Compound	Case	Method	Remark	Quadrupole coupling C_Q of ¹¹⁵In [MHz]	Field-gradient asymmetry η
reduced-density amorphous InGaZnO<sub>4</sub> (ρ = 4.75 g cm⁻³)	In atom (neighbours O at 2.13, 2.14, 2.14, 2.23 and 2.29 Å; H at 1.90 Å; nearest metal Zn at 2.99 Å; 1.9 Å from the defect) at interstitial H (charge -1; as H on metal; nearest metals In at 1.9 Å, In at 1.9 Å, Ga at 3.2 Å, Ga at 3.2 Å and Zn at 3.3 Å)	HSE06 on r2SCAN geometries	such values missed their lab check, which had only other elements; a learned potential made the glass; usually not the lowest form at this charge; includes a lasting rearrangement of the glass; the sign means little, as η is near 1	77	0.95